Computed values

compound	symmetry	system	theory	remark	result
zinc-blende SiC	-	S<sub>C</sub>, net charge +1, 1 unpaired e⁻, 1E20 defects/cc, free-carrier scattering omitted	PBEsol (partly with r2SCAN force constants) + T-matrix and Boltzmann transport	the same calculation in r2SCAN missed its lab check on dopants that give free carriers; leaves out scattering by the defect's spin or reorientation	mean phonon-defect scattering rate at 2 THz (mass perturbation only) 0.040 ns⁻¹; mean phonon-defect scattering rate at 3 THz (mass perturbation only) 0.23 ns⁻¹; mean phonon-defect scattering rate at 4 THz (mass perturbation only) 0.86 ns⁻¹; mean phonon-defect scattering rate at 6 THz (mass perturbation only) 7.5 ns⁻¹; mean phonon-defect scattering rate at 8 THz (mass perturbation only) 32 ns⁻¹; mean phonon-defect scattering rate at 12 THz (mass perturbation only) 16 ns⁻¹
alpha-Ga2O3	R-3c	Mn on Ga's site, charge +1, 3 unpaired electrons, no free-carrier scattering, 1e20 defects/cm³	r2SCAN + T-matrix and Boltzmann transport	this method missed its lab check on dopants that give free carriers; leaves out scattering by the defect's spin or reorientation	mean phonon-defect scattering rate at 1.5 THz (mass perturbation only) 0.011 ns⁻¹; mean phonon-defect scattering rate at 2 THz (mass perturbation only) 0.037 ns⁻¹; mean phonon-defect scattering rate at 3 THz (mass perturbation only) 0.25 ns⁻¹; mean phonon-defect scattering rate at 4 THz (mass perturbation only) 1.6 ns⁻¹; mean phonon-defect scattering rate at 6 THz (mass perturbation only) 4.8 ns⁻¹; mean phonon-defect scattering rate at 8 THz (mass perturbation only) 7.0 ns⁻¹